GaZn2EuCa2 (I4/mmm) by DFT (PBEsol) -> mass density 5.034 g/cm^3, average distance from each atom to its closest neighbor 3.122 angstrom, lattice parameter along the a axis 5.146 angstrom, cell length c 21.55 angstrom, Ca–neighbour distance averaged over the 8 closest atoms 3.141 angstrom, Eu–neighbour distance averaged over the 8 closest atoms 3.133 angstrom
ordered CaIn1.5Ga0.5Te4 (Pm) by PET-OMat-S (machine-learned potential) -> volume per atom 34.6 Å³/atom
B2NP (Pmn2_1), ε_[010] = -1.5%, uniaxial by r2SCAN meta-GGA -> volume per atom 8.6 Å³/atom
Zr6Al2GaN3 (C2/m) by HSE06 hybrid DFT -> volume per atom 16.2 Å³/atom